Computed values

Q: What does r2SCAN shifted to the HSE06 gap give for Na2Mn(NH2)4 (#14)?
A: The refractive index at 589 nm for light polarized at 7° to a is 1.67, the RI at 589 nm (along b) is 1.69 and the n (λ = 589 nm, E nearly ⊥ ab) is 1.72.

Task: estimate the r2SCAN+rVV10 shifted to the HSE06 gap result for C12H2AgBr2N4 (#2).
Answer: refractive index (589 nm, 6° from c) 0.82, 589 nm index of refraction with vibration direction approximately normal to (100) 1.42 and index of refraction at 589 nm along a principal axis tilted 12° from b 2.51

In the lab, Ta2O5 (phase not stated) shows a refractive index of 2.28 (at 400 nm).
Q: What does r2SCAN shifted to the HSE06 gap give for B-tantalum(V) oxide?
A: The refractive index at 589 nm for light polarized at 39° to a is 2.17, the RI at 589 nm (along b) is 2.22 and the refractive index (589 nm, 25° from c) is 2.32.

Task: estimate the r2SCAN shifted to the HSE06 gap result for CoAs2 (P21/c).
Answer: refractive index at 589 nm for light polarized at 53° to a 4.71, RI at 589 nm (along b) 5.14 and refractive index (589 nm, 27° from c) 5.32